Calculations on PuTc2Ge2C (P4/mmm) with DFT (r2SCAN) yield a permittivity at 633 nm (ε1) of 5.7 and a permittivity at 633 nm (ε2) of 21.

With DFT (r2SCAN), we obtain for Sc₂RuCu intermetallic (P4/mmm, no. 123) a permittivity at 633 nm (ε1) of 0.09 and a permittivity at 633 nm (ε2) of 15.

With DFT (r2SCAN), we obtain for CaPdAl₃ intermetallic (I4mm, no. 107) a permittivity at 633 nm (ε1) of -13 and a permittivity at 633 nm (ε2) of 16.

Calculations on fcc ScH₃ with DFT (r2SCAN) yield a permittivity at 633 nm (ε1) of -1.0 and a permittivity at 633 nm (ε2) of 16.